First-principles data

- gas-phase dissociation IrCp(CO)(SMe2)⁻ (in loosely held pieces) → Ir(CO)(SMe2)⁻ + Cp: ωB97M-V//ωB97X-D3(BJ) (remark: not checked against measurements; the ion is at best metastable; a dipole-bound anion wouldn't show in this basis) dissociation energy at 0 K 2.93 eV
- gas-phase dissociation In(iPr-fmd)2⁺ → In(iPr-fmd) + iPr-fmd⁺ (rearranged), iPr-fmd: N,N'-diisopropylformamidinato: ωB97M-V//ωB97X-D3(BJ) (remark: not checked against measurements) dissociation energy at 0 K 2.25 eV